First-principles data

Crystal & Case & Functional & Remark & Result \\
\hline
bond scission of adsorbed Mo(C$_{2}$H$_{5}$)Cl$_{3}$ that gives Mo(C$_{2}$H$_{4}$)Cl$_{3}$* and H* on molybdenum (110) & - & rev-vdW-DF2 & - & C-H separation at the saddle point for the dissociating bond 1.53 Å; abs(ν$_{imag}$) at the TS, rigid slab 963 1/cm; total net Bader charge of the adsorbed species in the TS geometry -1.78 e; E$_{ZPE}$(TS) − E$_{ZPE}$(IS) -0.19 eV \\
clean Pt(111) & MoCl5 adsorbed on a full inhibitor layer of trimethoxy(propyl)silane (bound by Si(nPr)(OMe)3 → SiC6H15O3* + ½ H2; 1.8 per nm²), slab cell with a surface area of 1.67 nm² & r²SCAN+rVV10 & it binds more strongly between the inhibitors; the adsorbed precursor is ionized, so this holds only at about one per cell & shortest distance from the molecule's Cl to an inhibitor's H 2.72 Å; height of the precursor Mo atom above the topmost heavy atom of the undisturbed layer 1.2 Å; net Bader charge of the adsorbed molecule -0.74 e \\